Relaxed structures from a DFT study of an O vacancy near the interface of HfO2 on GaAs(110)

They can include metastable forms and reference structures, such as a clean host or a free molecule. Learned potentials proposed many of the starting structures, and made any amorphous part.

A periodic cell (As48Ga48H4Hf39O77, charge +1, net moment 1 μB), relaxed in r2SCAN:
216
Lattice="11.3358 0 0 0 12.0234 0 -0.0142 0.5917 27.5038" pbc="T T T"
Ga 8.215 2.273 0.116
As 1.251 0.113 0.298
As 6.899 4.374 0.284
Ga 2.83 2.059 0.435
As 1.309 4.047 0.418
Ga 8.694 10.383 0.483
Ga 8.498 6.172 0.623
As 7.335 8.33 0.649
Ga 2.666 10.162 0.573
As 1.299 8.085 0.711
Ga 2.626 6.026 0.796
Ga 5.841 0.196 2.2
As 9.812 2.184 2.201
Ga 0.016 0.236 2.402
As 4.29 2.127 2.42
Ga 5.654 4.18 2.417
As 4.307 10.25 2.376
Ga 11.302 4.096 2.459
As 4.314 6.213 2.503
Ga 5.695 8.247 2.504
As 9.943 6.149 2.559
As 9.959 10.259 2.555
Ga 11.251 8.207 2.695
Ga 8.506 2.166 4.311
As 1.426 0.222 4.429
As 7.07 0.179 4.356
As 1.457 4.163 4.411
As 7.071 4.157 4.427
Ga 2.86 10.248 4.408
Ga 2.91 2.17 4.454
Ga 2.849 6.195 4.49
Ga 8.464 6.165 4.507
As 7.095 8.206 4.5
Ga 8.489 10.231 4.505
As 1.46 8.216 4.555
As 9.917 2.191 6.347
Ga 5.676 0.184 6.379
Ga 0.017 4.184 6.399
As 4.242 10.218 6.439
Ga 0.01 0.199 6.454
As 4.261 2.178 6.492
Ga 5.67 4.179 6.453
As 4.266 6.193 6.493
As 9.926 6.188 6.471
Ga 0.004 8.203 6.53
Ga 5.66 8.214 6.48
As 9.935 10.21 6.492
Ga 8.501 2.193 8.361
As 1.442 4.197 8.392
As 7.101 12.196 8.377
As 1.394 0.19 8.497
Ga 2.828 2.175 8.493
As 7.076 4.188 8.463
Ga 2.849 6.201 8.504
Ga 8.495 6.196 8.466
As 1.427 8.194 8.521
As 7.083 8.212 8.478
Ga 2.818 10.221 8.454
Ga 8.527 10.199 8.502
Ga 5.655 12.203 10.348
As 9.953 2.211 10.351
Ga 0.041 4.207 10.371
As 4.221 2.164 10.521
Ga 5.615 4.184 10.453
As 4.249 6.215 10.531
As 9.908 6.18 10.468
Ga 0.026 8.157 10.537
Ga 5.635 8.24 10.457
As 4.191 10.225 10.478
As 9.965 10.177 10.525
Ga 0.002 12.217 10.544
As 7.231 12.212 12.241
Ga 8.481 2.292 12.274
As 1.503 4.181 12.339
Ga 8.362 6.215 12.376
As 6.997 4.192 12.468
As 7.003 8.233 12.467
Ga 8.529 10.135 12.508
Ga 2.732 10.217 12.499
Ga 2.869 2.141 12.617
As 1.446 8.125 12.571
As 1.348 12.229 12.645
Ga 2.957 6.152 12.653
Ga 5.622 12.118 13.962
As 10.011 2.332 14.226
Ga 11.315 4.498 14.162
As 9.665 6.243 14.418
Ga 11.167 8.198 14.406
As 4.13 10.224 14.448
Ga 5.647 8.253 14.524
Ga 5.663 4.178 14.56
Ga 11.107 12.207 14.616
As 4.24 2.095 14.691
As 9.765 10.185 14.686
As 4.274 6.203 14.774
H 8.948 2.373 15.304
O 1.167 5.051 15.431
O 6.479 11.712 15.61
H 6.591 8.492 15.745
O 7.03 4.136 15.958
O 0.413 8.024 16.309
O 0.071 0.678 16.514
Hf 4.419 11.947 16.605
Hf 8.338 5.619 16.731
Hf 1.578 6.274 16.807
O 8.661 7.907 17.205
O 9.083 3.819 17.304
Hf 10.236 9.066 17.307
O 6.543 6.319 17.43
Hf 7.262 11.616 17.387
O 5.831 1.205 17.494
O 2.823 10.941 17.53
Hf 10.39 2.321 17.626
Hf 6.929 2.881 17.614
O 3.247 7.528 17.63
O 8.537 1.324 17.668
O 2.903 4.937 17.719
O 5.108 3.804 17.834
O 5.41 10.508 17.757
O 9.009 10.68 17.831
O 0.258 5.53 18.032
Hf 4.653 5.976 18.002
O 1.216 2.348 18.121
Hf 1.203 12.105 18.093
Hf 3.217 3.057 18.365
Hf 3.756 9.32 18.479
O 0.112 10.402 18.644
O 8.733 5.963 18.734
Hf 7.438 7.588 18.927
O 10.64 7.946 19.038
O 10.807 0.932 19.134
O 5.291 7.806 19.22
O 7.246 11.808 19.481
O 7.187 3.231 19.642
O 10.472 3.433 19.636
Hf 10.571 5.947 19.62
Hf 9.303 11.701 19.644
O 2.181 9.102 19.848
O 1.973 0.657 19.945
O 7.733 9.301 19.875
O 4.354 2.158 19.997
O 2.264 3.762 20.016
O 4.958 5.253 19.958
O 4.237 10.377 20.215
Hf 0.761 2.392 20.435
Hf 0.19 9.128 20.379
Hf 6.302 10.474 20.662
O 7.269 6.84 20.821
Hf 8.813 3.404 20.919
Hf 5.553 3.459 20.943
O 8.935 1.254 20.98
O 0.696 6.416 21.013
O 10.172 10.589 21.071
Hf 3.523 0.587 21.222
O 9.446 5.286 21.209
Hf 5.279 6.792 21.276
O 3.308 7.075 21.433
Hf 2.275 5.181 21.543
O 5.454 12.116 21.602
O 10.063 8.034 21.684
Hf 3.147 9.169 21.741
O 5.315 8.829 21.875
O 0.177 1.284 22.069
O 0.906 3.699 22.084
O 7.248 4.347 22.096
O 4.129 4.304 22.209
O 1.164 8.914 22.226
O 7.569 10.869 22.328
O 2.906 1.882 22.537
Hf 8.206 6.269 22.572
O 3.076 11.069 22.556
O 5.944 2.33 22.682
Hf 9.221 9.575 22.743
O 9.345 3.001 22.843
Hf 9.679 0.9 22.878
Hf 0.218 7.248 23.074
O 5.894 6.507 23.182
O 7.762 8.273 23.334
O 1.793 5.885 23.365
Hf 6.273 12.287 23.403
O 10.013 6.046 23.61
Hf 0.955 2.429 23.739
O 10.05 11.146 23.796
Hf 4.242 3.058 23.934
Hf 5.82 8.652 23.919
O 3.55 8.823 23.934
O 7.925 1.152 24.044
Hf 7.621 3.201 24.004
O 10.28 8.6 24.18
O 5.558 10.611 24.287
O 4.598 0.969 24.464
O 7.829 5.336 24.476
O 10.728 1.455 24.608
Hf 3.424 11.392 24.553
O 1.734 12.455 24.65
O 2.446 3.219 24.811
O 4.024 5.051 24.768
O 0.2 4.221 24.876
O 5.934 3.533 24.997
Hf 5.834 5.683 25.21
O 0.904 7.275 25.16
Hf 2.052 5.256 25.286
O 0.978 9.882 25.322
Hf 9.838 5.09 25.384
Hf -0.011 11.675 25.405
O 5.696 7.623 25.565
Hf 2.57 8.543 25.671
O 8.828 3.381 25.777
Hf 10.745 8.582 26.096
O 3.434 10.324 26.305
O 3.129 6.769 26.418
O 9.747 6.795 26.561
O 10.022 10.434 26.596
H 3.875 2.637 26.787
H 6.412 8.908 26.964
As 7.034 0.712 27.495

A periodic cell (As48Ga48H4Hf39O77, charge +2), relaxed in r2SCAN:
216
Lattice="11.3358 0 0 0 12.0234 0 -0.0142 0.5917 27.5038" pbc="T T T"
Ga 8.206 2.273 0.127
As 1.255 0.119 0.301
As 6.894 4.377 0.286
Ga 2.836 2.064 0.44
As 1.313 4.052 0.427
Ga 8.689 10.39 0.496
Ga 8.49 6.177 0.633
Ga 2.673 10.173 0.579
As 1.308 8.093 0.718
As 7.334 8.335 0.653
Ga 2.63 6.031 0.807
Ga 5.84 0.195 2.202
As 9.812 2.183 2.203
Ga 0.016 0.236 2.405
As 4.29 2.125 2.425
Ga 5.652 4.178 2.424
As 4.31 10.249 2.381
Ga 11.298 4.096 2.465
As 4.316 6.212 2.512
Ga 5.695 8.246 2.508
As 9.942 6.148 2.562
As 9.961 10.259 2.56
Ga 11.249 8.206 2.699
Ga 8.505 2.16 4.315
As 1.426 0.216 4.432
As 7.072 0.173 4.355
As 1.456 4.156 4.414
As 7.072 4.151 4.43
Ga 2.858 10.242 4.408
Ga 2.908 2.164 4.457
Ga 2.848 6.188 4.496
Ga 8.464 6.159 4.511
As 7.098 8.2 4.501
Ga 8.49 10.225 4.509
As 1.461 8.21 4.557
Ga 5.675 0.174 6.372
As 9.919 2.181 6.352
Ga 0.017 4.173 6.401
As 4.244 10.207 6.436
Ga 0.009 0.19 6.455
As 4.263 2.167 6.496
Ga 5.67 4.168 6.454
As 4.269 6.182 6.498
As 9.928 6.177 6.474
Ga 0.003 8.191 6.529
Ga 5.661 8.203 6.476
As 9.938 10.2 6.494
Ga 8.503 2.18 8.363
As 1.448 4.182 8.394
Ga 2.82 10.206 8.445
As 7.105 12.183 8.369
Ga 2.83 2.161 8.494
As 7.078 4.173 8.466
Ga 2.852 6.186 8.506
Ga 8.498 6.179 8.465
As 1.431 8.178 8.519
As 7.087 8.196 8.472
Ga 8.528 10.184 8.498
As 1.399 12.199 8.499
Ga 5.653 12.191 10.327
As 9.963 2.193 10.355
Ga 0.052 4.188 10.371
Ga 5.64 8.218 10.444
As 4.223 2.149 10.531
Ga 5.618 4.168 10.453
As 4.252 6.199 10.54
As 9.918 6.155 10.467
Ga 0.03 8.135 10.529
As 4.199 10.207 10.467
As 9.974 10.158 10.52
Ga 0.009 12.196 10.542
As 7.261 12.201 12.204
Ga 8.507 2.289 12.284
As 1.512 4.164 12.348
Ga 8.381 6.186 12.375
As 7.026 8.203 12.442
As 7.002 4.169 12.471
Ga 8.541 10.112 12.497
Ga 2.729 10.193 12.468
Ga 2.864 2.116 12.621
As 1.444 8.106 12.571
Ga 2.963 6.135 12.662
As 1.351 12.204 12.657
Ga 5.668 12.051 13.909
Ga 0.01 4.513 14.179
As 10.039 2.338 14.25
As 9.674 6.237 14.429
Ga 11.154 8.21 14.39
As 4.163 10.142 14.403
Ga 5.705 8.19 14.499
Ga 5.673 4.159 14.56
Ga 11.104 12.196 14.624
As 4.243 2.049 14.713
As 9.747 10.185 14.692
As 4.294 6.177 14.789
H 8.968 2.373 15.322
O 1.225 5.093 15.419
O 6.53 11.636 15.582
H 6.635 8.46 15.718
O 7.037 4.133 15.957
O 0.412 8.058 16.304
Hf 4.532 11.857 16.45
O 0.041 0.653 16.551
Hf 8.345 5.615 16.74
Hf 1.561 6.334 16.797
O 8.655 7.914 17.213
O 9.068 3.809 17.325
Hf 10.229 9.063 17.309
O 5.805 1.18 17.432
O 6.558 6.334 17.428
Hf 7.298 11.604 17.389
O 2.906 11.144 17.547
O 8.518 1.326 17.642
Hf 10.338 2.286 17.618
Hf 6.877 2.889 17.601
O 3.257 7.617 17.577
O 5.45 10.461 17.707
O 5.078 3.831 17.785
O 2.877 5.063 17.808
O 9.036 10.697 17.855
O 0.223 5.535 17.977
Hf 4.658 6.062 17.977
O 1.395 2.236 18.085
Hf 1.146 12.04 18.136
Hf 3.176 3.208 18.417
Hf 3.784 9.366 18.472
O 0.123 10.357 18.64
O 8.73 5.965 18.741
Hf 7.442 7.598 18.934
O 10.633 7.929 19.037
O 10.792 0.926 19.142
O 5.278 7.832 19.202
O 7.231 11.807 19.466
O 7.171 3.216 19.629
O 10.496 3.402 19.621
Hf 10.578 5.929 19.601
Hf 9.281 11.693 19.698
O 2.19 9.128 19.842
O 4.97 5.262 19.923
O 7.745 9.319 19.877
O 1.931 0.594 19.99
O 4.307 2.193 19.964
O 2.197 3.818 20.032
O 4.257 10.395 20.207
Hf 0.196 9.085 20.396
Hf 0.762 2.364 20.482
Hf 6.308 10.473 20.686
O 7.256 6.855 20.822
Hf 8.807 3.41 20.912
Hf 5.546 3.468 20.933
O 8.924 1.253 20.993
O 0.689 6.453 20.995
O 10.19 10.563 21.072
Hf 3.519 0.592 21.218
O 9.451 5.283 21.198
Hf 5.267 6.77 21.289
O 3.302 7.085 21.429
Hf 2.245 5.217 21.571
O 5.461 12.137 21.587
O 10.051 8.03 21.709
Hf 3.151 9.179 21.741
O 5.314 8.825 21.867
O 0.15 1.291 22.096
O 0.885 3.702 22.1
O 7.239 4.363 22.073
O 4.125 4.344 22.182
O 1.171 8.909 22.233
O 7.585 10.897 22.322
O 2.887 1.907 22.502
Hf 8.208 6.283 22.568
O 3.081 11.08 22.552
O 5.921 2.352 22.669
O 9.325 3.013 22.838
Hf 9.22 9.582 22.761
Hf 9.65 0.911 22.914
Hf 0.202 7.267 23.109
O 5.885 6.515 23.187
O 7.753 8.286 23.332
O 1.764 5.897 23.382
Hf 6.251 12.31 23.403
O 10.006 6.045 23.614
Hf 0.929 2.447 23.767
O 10.041 11.156 23.808
Hf 4.227 3.082 23.917
Hf 5.805 8.658 23.922
O 3.546 8.828 23.931
Hf 7.609 3.226 24.009
O 7.898 1.174 24.054
O 10.275 8.611 24.201
O 5.547 10.625 24.267
O 4.575 0.988 24.447
O 7.815 5.353 24.47
O 10.703 1.465 24.631
Hf 3.407 11.406 24.555
O 1.72 12.475 24.641
O 2.439 3.231 24.808
O 4.01 5.068 24.754
O 0.187 4.227 24.895
O 5.913 3.546 24.987
Hf 5.819 5.694 25.223
O 0.9 7.286 25.179
Hf 2.044 5.264 25.31
O 0.982 9.894 25.325
Hf 9.822 5.102 25.395
Hf 11.322 11.681 25.421
O 5.683 7.636 25.567
Hf 2.574 8.553 25.682
O 8.809 3.393 25.769
Hf 10.747 8.591 26.124
O 3.439 10.336 26.301
O 3.132 6.773 26.422
O 9.743 6.805 26.568
O 10.027 10.444 26.609
H 3.875 2.651 26.786
H 6.414 8.918 26.966
As 7.029 0.713 27.494

A periodic cell (As48Ga48H4Hf39O77), relaxed in r2SCAN:
216
Lattice="11.3358 0 0 0 12.0234 0 -0.0142 0.5917 27.5038" pbc="T T T"
Ga 8.212 2.274 0.104
As 1.249 0.111 0.299
As 6.896 4.374 0.284
Ga 2.829 2.055 0.438
As 1.316 4.045 0.426
Ga 8.694 10.377 0.48
Ga 8.501 6.167 0.625
Ga 2.656 10.156 0.57
As 1.286 8.082 0.711
As 7.335 8.323 0.652
Ga 2.622 6.031 0.794
Ga 5.843 0.191 2.199
As 9.814 2.181 2.199
Ga 0.019 0.234 2.403
As 4.294 2.123 2.422
Ga 5.658 4.178 2.416
As 4.306 10.245 2.372
Ga 11.308 4.091 2.46
As 4.315 6.211 2.501
Ga 5.697 8.244 2.507
As 9.946 6.144 2.563
As 9.96 10.255 2.556
Ga 11.253 8.203 2.697
Ga 8.512 2.162 4.309
As 1.431 0.217 4.432
As 7.075 0.175 4.352
As 1.463 4.159 4.414
As 7.074 4.153 4.428
Ga 2.867 10.243 4.41
Ga 2.917 2.166 4.456
Ga 2.856 6.192 4.492
Ga 8.469 6.16 4.512
As 7.1 8.202 4.504
Ga 8.496 10.227 4.508
As 1.464 8.212 4.558
As 9.926 2.187 6.344
Ga 5.686 0.179 6.378
Ga 0.026 4.181 6.404
As 4.249 10.213 6.443
Ga 0.019 0.195 6.459
As 4.269 2.174 6.494
Ga 5.681 4.176 6.459
As 4.275 6.189 6.494
As 9.933 6.185 6.475
Ga 0.013 8.199 6.537
Ga 5.671 8.211 6.49
As 9.942 10.206 6.495
Ga 8.516 2.188 8.363
As 1.449 4.196 8.397
As 7.114 12.192 8.368
As 1.402 0.187 8.502
Ga 2.836 2.174 8.496
As 7.092 4.185 8.464
Ga 2.861 6.199 8.508
Ga 8.513 6.195 8.48
As 1.436 8.19 8.527
As 7.095 8.209 8.488
Ga 2.827 10.217 8.464
Ga 8.543 10.196 8.513
As 9.968 2.209 10.349
Ga 5.663 12.198 10.335
Ga 0.056 4.204 10.386
As 4.234 2.16 10.514
Ga 5.626 4.182 10.454
As 4.263 6.212 10.528
As 9.927 6.186 10.484
Ga 5.648 8.241 10.474
As 4.202 10.224 10.482
As 9.979 10.172 10.536
Ga 0.054 8.162 10.561
Ga 0.017 12.212 10.56
As 7.228 12.206 12.208
Ga 8.473 2.279 12.259
As 1.524 4.17 12.349
Ga 8.365 6.223 12.389
As 7.005 4.195 12.465
As 7.006 8.246 12.49
Ga 2.792 10.238 12.546
Ga 8.542 10.15 12.525
Ga 2.904 2.126 12.624
As 1.492 8.135 12.587
Ga 2.971 6.148 12.654
As 1.367 12.228 12.657
Ga 5.755 12.123 14.056
As 9.996 2.322 14.201
Ga 11.309 4.478 14.158
As 9.675 6.238 14.42
Ga 11.202 8.186 14.418
As 4.184 10.285 14.505
Ga 5.667 4.179 14.561
Ga 5.633 8.264 14.554
Ga 11.108 12.22 14.63
As 4.303 2.074 14.674
As 9.815 10.166 14.677
As 4.275 6.2 14.772
H 8.956 2.368 15.301
O 1.145 5.025 15.441
O 6.91 11.757 15.472
H 6.595 8.47 15.768
O 7.019 4.129 15.959
O 0.409 8.007 16.322
O 0.051 0.738 16.509
Hf 8.325 5.623 16.738
Hf 4.216 12.067 16.696
Hf 1.569 6.239 16.824
O 8.656 7.891 17.211
O 9.051 3.816 17.306
Hf 10.231 9.075 17.314
Hf 7.19 11.582 17.34
O 5.805 1.19 17.408
O 6.523 6.299 17.433
O 2.717 10.846 17.526
Hf 10.376 2.331 17.641
Hf 6.929 2.863 17.61
O 3.234 7.495 17.64
O 8.527 1.317 17.746
O 2.898 4.893 17.697
O 5.337 10.557 17.675
O 8.947 10.653 17.804
O 5.105 3.773 17.855
Hf 4.631 5.935 18.014
O 0.242 5.526 18.053
Hf 1.262 12.216 18.071
O 1.148 2.425 18.164
Hf 3.219 2.979 18.364
Hf 3.722 9.317 18.451
O 8.717 5.954 18.742
O 0.047 10.427 18.651
Hf 7.419 7.578 18.926
O 10.633 7.948 19.046
O 10.809 0.965 19.144
O 5.278 7.78 19.222
O 7.223 11.805 19.498
O 7.161 3.234 19.646
Hf 10.552 5.949 19.638
Hf 9.29 11.725 19.569
O 10.44 3.474 19.66
O 2.156 9.105 19.841
O 7.692 9.283 19.882
O 1.938 0.681 19.981
O 4.357 2.135 20.018
O 2.268 3.739 20.036
O 4.925 5.24 19.98
O 4.234 10.367 20.188
Hf 0.733 2.415 20.433
Hf 0.156 9.181 20.352
Hf 6.295 10.489 20.667
O 7.251 6.827 20.822
Hf 8.787 3.404 20.916
O 8.92 1.269 20.969
Hf 5.535 3.457 20.956
O 0.677 6.383 21.037
O 10.112 10.622 21.061
Hf 3.499 0.592 21.235
O 9.417 5.294 21.225
Hf 5.262 6.806 21.262
O 3.287 7.073 21.431
Hf 2.271 5.162 21.544
O 5.421 12.103 21.634
O 10.051 8.047 21.67
Hf 3.123 9.167 21.718
O 5.288 8.831 21.88
O 0.166 1.288 22.08
O 0.898 3.701 22.105
O 7.224 4.34 22.106
O 4.113 4.282 22.235
O 1.141 8.926 22.213
O 7.543 10.866 22.356
O 2.899 1.872 22.572
Hf 8.184 6.267 22.573
O 3.054 11.059 22.553
O 5.935 2.32 22.702
Hf 9.203 9.582 22.728
O 9.33 2.998 22.844
Hf 9.666 0.896 22.851
Hf 0.21 7.251 23.05
O 5.873 6.506 23.179
O 7.745 8.273 23.328
O 1.79 5.893 23.37
Hf 6.261 12.278 23.42
O 9.999 6.06 23.611
Hf 0.942 2.423 23.744
O 10.044 11.146 23.787
Hf 5.804 8.652 23.913
O 3.531 8.824 23.935
O 7.919 1.146 24.048
Hf 4.228 3.045 23.954
Hf 7.605 3.189 23.998
O 10.261 8.604 24.171
O 5.537 10.604 24.307
O 4.584 0.958 24.489
O 7.817 5.331 24.475
Hf 3.409 11.382 24.548
O 10.71 1.453 24.608
O 1.718 12.448 24.656
O 2.428 3.217 24.829
O 4.012 5.045 24.782
O 0.186 4.226 24.884
O 5.926 3.532 25.009
Hf 5.823 5.683 25.197
O 0.887 7.278 25.157
Hf 2.037 5.257 25.28
O 0.962 9.88 25.322
Hf 9.821 5.095 25.374
Hf 11.303 11.677 25.392
O 5.688 7.622 25.563
Hf 2.554 8.541 25.661
O 8.819 3.38 25.781
Hf 10.733 8.581 26.077
O 3.417 10.319 26.306
O 3.114 6.772 26.419
O 9.739 6.792 26.562
O 10.008 10.434 26.593
H 3.879 2.633 26.794
H 6.414 8.889 26.965
As 7.035 0.709 27.497

A periodic cell (As48Ga48H4Hf39O77, charge -1, net moment 1 μB), relaxed in r2SCAN:
216
Lattice="11.3358 0 0 0 12.0234 0 -0.0142 0.5917 27.5038" pbc="T T T"
Ga 8.218 2.275 0.091
As 1.248 0.111 0.293
As 6.9 4.372 0.28
Ga 2.827 2.054 0.436
As 1.317 4.044 0.425
Ga 8.699 10.374 0.469
Ga 8.506 6.162 0.617
As 7.339 8.32 0.647
Ga 2.652 10.153 0.561
As 1.281 8.081 0.708
Ga 2.621 6.033 0.786
Ga 5.846 0.191 2.195
As 9.816 2.182 2.194
Ga 0.021 0.234 2.396
As 4.296 2.125 2.419
Ga 5.662 4.18 2.408
As 4.306 10.246 2.362
Ga 11.311 4.091 2.456
As 4.316 6.212 2.493
Ga 5.699 8.245 2.499
As 9.948 6.144 2.56
As 9.961 10.255 2.55
Ga 11.256 8.204 2.693
Ga 8.514 2.165 4.304
As 1.433 0.219 4.424
As 7.075 0.178 4.35
As 1.465 4.162 4.411
As 7.074 4.155 4.423
Ga 2.871 10.246 4.402
Ga 2.921 2.168 4.454
Ga 2.86 6.195 4.485
Ga 8.471 6.162 4.507
As 7.1 8.204 4.498
Ga 8.498 10.23 4.504
As 1.466 8.215 4.554
As 9.928 2.191 6.337
Ga 5.688 0.183 6.379
Ga 0.028 4.185 6.402
As 4.249 10.218 6.436
Ga 0.023 0.199 6.453
As 4.268 2.178 6.493
Ga 5.682 4.179 6.456
As 4.275 6.194 6.489
As 9.934 6.189 6.469
Ga 0.015 8.204 6.534
Ga 5.673 8.216 6.486
As 9.943 10.211 6.491
Ga 8.519 2.192 8.36
As 1.446 4.202 8.396
As 7.114 12.198 8.368
As 1.401 0.194 8.495
Ga 2.836 2.18 8.499
As 7.093 4.19 8.459
Ga 2.858 6.206 8.504
Ga 8.514 6.2 8.476
As 1.433 8.199 8.524
As 7.097 8.216 8.481
Ga 2.827 10.224 8.459
Ga 8.547 10.203 8.515
As 9.964 2.211 10.346
Ga 5.661 12.205 10.339
Ga 0.05 4.21 10.388
As 4.231 2.168 10.516
Ga 5.626 4.188 10.451
As 4.264 6.22 10.517
As 9.922 6.194 10.479
Ga 5.649 8.252 10.469
As 4.2 10.231 10.474
As 9.976 10.186 10.539
Ga 0.05 8.172 10.564
Ga 0.028 12.22 10.566
As 7.201 12.217 12.225
Ga 8.46 2.285 12.255
As 1.522 4.177 12.344
Ga 8.357 6.236 12.386
As 6.999 4.207 12.461
As 7 8.261 12.486
Ga 8.537 10.168 12.537
Ga 2.91 2.138 12.645
Ga 2.969 6.155 12.643
As 1.493 8.141 12.577
Ga 2.807 10.24 12.554
As 1.38 12.235 12.654
Ga 11.298 4.482 14.149
Ga 5.744 12.116 14.101
As 9.997 2.323 14.171
As 9.673 6.251 14.409
Ga 11.211 8.192 14.418
As 4.152 10.287 14.536
Ga 5.658 4.179 14.568
Ga 5.613 8.283 14.551
Ga 11.138 12.234 14.637
As 4.286 2.091 14.706
As 9.838 10.177 14.667
As 4.267 6.211 14.753
H 8.973 2.369 15.286
O 1.124 5.033 15.436
O 6.962 11.746 15.454
H 6.608 8.454 15.742
O 7.02 4.138 15.955
O 0.411 8.012 16.316
O 11.29 0.777 16.509
Hf 8.324 5.631 16.728
Hf 4.146 12.121 16.71
Hf 1.591 6.242 16.815
O 8.655 7.888 17.208
O 9.066 3.831 17.28
Hf 10.224 9.085 17.311
Hf 7.133 11.566 17.339
O 5.845 1.205 17.402
O 6.524 6.303 17.435
Hf 10.383 2.345 17.638
Hf 6.95 2.864 17.614
O 3.253 7.489 17.642
O 2.714 10.832 17.627
O 2.922 4.883 17.661
O 5.351 10.517 17.694
O 8.557 1.329 17.8
O 8.912 10.644 17.78
O 5.131 3.781 17.873
Hf 4.639 5.927 18.029
Hf 1.303 12.266 17.995
O 1.171 2.453 18.134
O 0.28 5.545 18.068
Hf 3.246 2.963 18.351
Hf 3.745 9.327 18.443
O -0.007 10.449 18.648
O 8.73 5.95 18.737
Hf 7.429 7.569 18.93
O 10.642 7.954 19.042
O 10.847 0.999 19.15
O 5.294 7.754 19.247
Hf 9.325 11.745 19.505
O 7.246 11.796 19.507
Hf 10.565 5.951 19.638
O 7.173 3.247 19.653
O 10.46 3.503 19.663
O 2.149 9.101 19.852
O 7.695 9.259 19.908
O 1.961 0.701 19.953
O 4.379 2.131 20.03
O 2.286 3.741 20.029
O 4.907 5.231 19.999
O 4.239 10.366 20.197
Hf 0.153 9.206 20.338
Hf 0.754 2.413 20.411
Hf 6.307 10.493 20.658
O 7.258 6.801 20.823
Hf 8.806 3.404 20.909
O 8.937 1.279 20.951
Hf 5.547 3.454 20.958
O 0.683 6.367 21.048
O 10.099 10.646 21.054
Hf 3.504 0.581 21.218
O 9.425 5.299 21.229
Hf 5.267 6.813 21.255
O 3.29 7.068 21.441
Hf 2.288 5.149 21.538
O 5.426 12.099 21.64
O 10.06 8.05 21.656
Hf 3.119 9.163 21.707
O 5.288 8.829 21.886
O 0.185 1.281 22.068
O 0.919 3.693 22.106
O 7.239 4.329 22.116
O 1.136 8.933 22.218
O 4.119 4.263 22.251
O 7.54 10.857 22.365
O 3.057 11.053 22.55
O 2.913 1.853 22.576
Hf 8.191 6.259 22.572
O 5.95 2.311 22.71
Hf 9.205 9.583 22.708
Hf 9.681 0.888 22.818
O 9.347 2.99 22.84
Hf 0.219 7.249 23.032
O 5.88 6.498 23.179
O 7.751 8.267 23.32
O 1.803 5.893 23.37
Hf 6.273 12.27 23.419
O 10.008 6.06 23.611
Hf 0.958 2.409 23.729
O 10.053 11.14 23.774
Hf 5.814 8.649 23.908
O 3.535 8.828 23.941
O 7.937 1.135 24.038
Hf 4.239 3.03 23.958
Hf 7.615 3.176 23.985
O 10.255 8.601 24.16
O 5.547 10.597 24.317
O 4.595 0.948 24.497
O 7.83 5.32 24.476
Hf 3.42 11.372 24.538
O 10.721 1.446 24.593
O 1.726 12.434 24.658
O 2.435 3.208 24.829
O 4.02 5.034 24.793
O 0.195 4.22 24.881
O 5.941 3.526 25.009
Hf 5.833 5.678 25.181
O 0.884 7.275 25.154
Hf 2.042 5.249 25.268
O 0.958 9.872 25.321
Hf 9.831 5.089 25.366
Hf 11.302 11.674 25.375
O 5.699 7.615 25.56
Hf 2.551 8.537 25.652
O 8.832 3.373 25.784
Hf 10.73 8.577 26.058
O 3.412 10.314 26.306
O 3.112 6.771 26.416
O 9.74 6.785 26.56
O 10.004 10.433 26.585
H 3.882 2.629 26.799
H 6.418 8.882 26.959
As 7.04 0.709 27.495
